DFT results

* the reaction Rh(acac)* → Rh(CH3C(O)CHC(CH2)O)* + H* on Si-terminated MnP-type RhSi(011) (axes b < a < c), acac: acetylacetonate: RPBE//rev-vdW-DF2 (remark: the barrier may be too low, as DFT didn't follow the whole path) E_a from the adsorbed reactant 0.54 eV
* interstitial fluorine in amorphous indium gallium zinc oxide (In:Ga:Zn = 1:4:1), site of a twofold-coordinated fluoride anion at charge -1, F–Ga and F–In distances of 1.94 and 2.32 Å respectively, Fermi energy at the conduction band edge, with respect to ½F₂: HSE06 (relaxed in HSE06) (remark: a learned potential made the glass; not checked against measurements; one site in one model) formation energy at charge -1 -3.30 eV
* otherwise chlorine-covered germanium (001)-(2×1) surface, reaction SiHCl3(g) → SiHCl2* + Cl* (dissociative adsorption) at the two atoms of one dimer (bare Ge and bare Ge), cell cross-section 2.56 nm² parallel to the surface: r²SCAN+rVV10 length of the newly formed Si-Ge bond in the product 2.40 angstrom, length of the newly formed Cl-Ge bond in the product 2.17 angstrom
* amorphous SiO2 with 4.1 OH per nm², etch step (*O)3Si(OH) + HF(g) + HF(g) → (*O)2SiF(OH) + *OH + HF(g) (HF breaking the Si-O back bond, with a second HF as the proton's relay), at a site where one Si atom starts bonded to O at 1.60, O at 1.63, O at 1.64, O at 1.64 Å, 1.45 nm² cell: RPBE//r²SCAN+rVV10 (remark: not checked against measurements; a better way to the gas may need less; one patch of a glass that a learned potential made; one site of one small amorphous model; the surface is metastable, as it has a lower form) energy to desorb the gaseous product 0.07 eV
* YRh3B2 (space group P6/mmm), r2SCAN structure: HSE ρ₀λ product along a (constant mean free path approximation) 29.7 ×10⁻¹⁶ Ω m², ρ₀λ product along c (constant mean free path approximation) 5.72 ×10⁻¹⁶ Ω m², ρ_0λ from the directionally averaged conductivity in the constant-mean-free-path approximation 12.4 ×10⁻¹⁶ Ω m²
* S in place of one Ru atom 3.9 Å below the stepped Ru(10-15) surface: r²SCAN+rVV10 on rescaled rev-vdW-DF2 geometries (remark: the same calculation in rev-vdW-DF2 missed its lab check on pure metals) energy to replace one ruthenium atom with sulfur, using gaseous H₂S minus H₂ as the source and solid ruthenium as the sink 1.96 eV
* amorphous Al₂O₃ on an amorphous In₃GaZn₂O₈ substrate, Al atom (bonded to 5 O at 1.82 to 2.06 Å; 2.3 Å from the defect's centre; 5.5 Å into the amorphous Al2O3 from the interface) at an O vacancy (charge +2; 4.2 Å into the amorphous Al2O3 from the interface) in a stack: HSE06 ΔSCF (remark: atoms' shifts narrowly missed their lab check; one small model of the interface; includes a wider rearrangement of the stack; the frozen core made Al's shifts 12% off in test molecules) ΔBE (Al 2p, same atom, with defect minus without) 0.74 eV
* V_N defect in the interface region of Al₂O₃ on Al₀.₂₅Ga₀.₇₅N(0001), 1.5 Å into the Al0.25Ga0.75N from interface 1, the Ga face, (0001), of Al0.25Ga0.75N against Al2O3, total charge +2, reaction: H in the N vacancy → the vacancy + H on a nearby anion: HSE06 + transition-state theory with a kT/h prefactor (remark: one path at one site in one model; the products have a lower arrangement; not checked against measurements) log10(k_rev/s⁻¹) with zero-point energy correction at 125 °C 2.8, log10(k_rev/s⁻¹) with zero-point energy correction at 400 °C 7.2
* TiO₂ in the rutile structure, (101) epitaxy on WO₂, misfit fully accommodated elastically, film symmetry P1: r²SCAN+rVV10 (remark: not checked against measurements) calculated bandgap 2.5 eV
* H-saturated Si₀.₅Ge₀.₅(100)-(2×1) with one H per dimerized surface atom, band of the bend of GeH bonded to Ge and two Si (2 modes per cell) at the reacting site before the step Si-H* + Hf(NMe2)4 → Si-Hf(NMe2)3* + HNMe2, cell covering 1.2 square nanometres: GGA-PBEsol (remark: not checked against measurements; one random arrangement of the alloy; rough, from few k-points) in-plane IR intensity per cell (x + y) 300 km/mol
* hydroxylated monoclinic ZrO₂(-111) surface (4.5 bridging OH/nm²), C atom (in C9H17N2Zr; bonded to H, 2 C and Zr; one of 5 alike) of the adsorbed product of the step O-H* + ZrCp(NMe2)3 → O-Zr(C5H5)(NMe2)2* + HNMe2, adsorbate coverage of 0.75 per nm²: r²SCAN+rVV10 (remark: the product may have lower forms) d_C-H 1.08 angstrom, shortest C–C bond length 1.40 angstrom, max. C-C bond distance 1.42 angstrom, d_C-Zr 2.61 angstrom, height above the topmost non-hydrogen atom of the adsorbate-free surface 3.3 angstrom
* MoO(NH₃)Cl₃* → MoOCl₃* + NH₃* on the Mo/N-terminated β-Mo₂N(001) surface: harmonic transition-state theory on rev-vdW-DF2 (remark: this method missed its lab check on barriers; only an estimate, as no saddle converged) log10 of the forward rate coefficient in s⁻¹ at 200 °C 3.9, log10 of the forward rate coefficient in s⁻¹ at 300 °C 5.7, log10 of the forward rate coefficient in s⁻¹ at 400 °C 7.0
* the gas-phase dissociation Ru(CO) → Ru + CO: B2GP-PLYP-D3(BJ)//ωB97X-D3(BJ) (remark: not checked against measurements; an atom's spin-orbit lowering may be too small) bond strength (BDE, 0 K) 2.17 eV
* Cu in place of one Ni atom 2.0 Å below the ferromagnetic Ni(111) surface: rev-vdW-DF2 (remark: this method missed its lab check on pure metals) formation energy of substitutional Cu on the Ni site, referenced to solid Cu and ferromagnetic solid Ni 0.16 eV, ΔE_seg (this site minus the equivalent site at 4.0 Å depth) -0.03 eV
* a-InGaZnO₄ at a low density of 5.53 g/cm³, Ga atom (bonded to 4 O; 2.82 Å from the defect) at an O vacancy holding one H (charge -1; as H on metal; the missing O was bonded to 1 In, 1 Ga and 1 Zn; nearest metals Zn at 1.8 Å, In at 2.4 Å, Ga at 2.8 Å, In at 2.9 Å and Zn at 3.0 Å): r²SCAN (remark: such values missed their lab check; a learned potential made the glass; metals trap two of the electrons, and in HSE06 such forms are almost never as stable as charge +1; includes a lasting rearrangement of the glass) ⁷¹Ga quadrupole coupling C_Q (eQV_zz/h) 24.5 MHz, EFG asymmetry parameter η 0.65
* gaseous GeH3(OH), name: hydroxygermane: ωB97M-V without VV10//ωB97X-D3(BJ) dipole moment 1.52 D
* clean (111) surface of copper in comparison with amorphous Ta₂O₅ bearing 4.7 OH per square nanometer, initial uptake of HfCl4 after the inhibitor pyridine (100 Pa; a full layer wherever it stays), p_precursor = 10 Pa: transition-state theory on rev-vdW-DF2//r²SCAN+rVV10 (no better than guessing on published processes) (remark: this method missed its lab check on sticking probabilities; first steps on ideal surfaces, not a film's selectivity; one patch of a glass that a learned potential made; the limits are for a further step that takes 1 s or no time; the slab has a lower form; this approach missed its lab check on selectivity; uptake on Cu(111) is rough; uptake on Ta2O5 may be too high) lower limit of log_10[R_uptake(Cu(111))/R_uptake(Ta₂O₅)] at 150 °C -8.8, lower limit of log_10[R_uptake(Cu(111))/R_uptake(Ta₂O₅)] at 250 °C -10.2, lower limit of log_10[R_uptake(Cu(111))/R_uptake(Ta₂O₅)] at 350 °C -11.1, log10(uptake rate on Cu(111) / uptake rate on Ta₂O₅) at 150 °C, upper limit 0.0, log10(uptake rate on Cu(111) / uptake rate on Ta₂O₅) at 250 °C, upper limit 0.0, log10(uptake rate on Cu(111) / uptake rate on Ta₂O₅) at 350 °C, upper limit -0.1
* the reaction cyclo[CH(SiCl3)CHCHCHCH]* → (Cp)* + SiCl3* on Si-terminated CoSi2(111): rev-vdW-DF2 breaking Si-C bond distance at the TS 2.19 angstrom, transition-state imaginary-mode wavenumber with immobile slab atoms, sign dropped 44 1/cm, transition-state net Bader charge of the adsorbate -1.21 e, ZPE correction to E_a,fwd -0.06 eV
* TiN(111), with a full layer of O in the places of the next N, and H on one O in three, reaction O-H* + MoO2Br2 → O-MoOBr2(OH)*, 0.93 nm² cell, gas at 10 Pa: transition-state theory on r²SCAN+rVV10 (remark: this method missed its lab check on sticking probabilities; crowded by its periodic images; the adsorbed molecule is an ion) log10 of the gross forward rate per site in s⁻¹ at 250 °C, not corrected for the reverse reaction 4.1
* wurtzite Al₀.₆₇Sc₀.₃₃N(0001) capacitor with shorted TiN(001) electrodes, idealized single-domain stack with sharp interfaces, film of 8 cation planes with minority cations ordered in zigzag chains, its in-plane lattice imposed on TiN (NaCl prototype): TASK on r²SCAN+rVV10 geometries (remark: the same calculation in r2SCAN+rVV10 missed its lab check; the electrode is strained by up to 5.6%; a band edge is near the Fermi level in r2SCAN+rVV10, so carriers may spill into the film; includes any change in the interface's bonding) change in the interfacial barrier E_C − E_F on ferroelectric switching (P away from minus toward the electrode) 1.22 eV
* TiO₂ in the rutile structure, (001) film, +1% epitaxial strain, I212121 phase, parent rutile axes a ≤ b: GGA-PBEsol (remark: the same calculation in PBEsol on the r2SCAN+rVV10 structure missed its lab check; its symmetry isn't settled) high-frequency dielectric constant along a 7.01, ion-clamped dielectric constant along b 7.01, ε^∞_cc 8.70
* perovskite cell of 8 SrTiO₃ units with 5 of its strontium atoms replaced by calcium, one quasi-random cell, stress-free, space group Pm: DD-PBE0 on r²SCAN+rVV10 geometries (remark: not checked against measurements) calculated bandgap 3.8 eV
* cyclo[CH2CH2CH2CH2CHCH] adsorbed on Ir(111): rev-vdW-DF2 shortest C-Ir distance (adsorbate C, surface Ir) 2.12 angstrom, shortest H-Ir distance (adsorbate H, surface Ir) 1.84 angstrom, longest C–C bond in the adsorbed species 1.54 angstrom, d(C–H) in the adsorbate 1.21 angstrom
* gaseous Ti(NMe2)2, name: bis(dimethylamido)titanium: binary-encounter-Bethe (BEB) theory on Hartree-Fock orbitals with an ωB97M-V threshold (remark: not checked against measurements; Hartree-Fock's electronic state may differ from DFT's) σ_max (total electron-impact ionization) 19.9 Å², energy of the electron-impact ionisation cross-section maximum 74 eV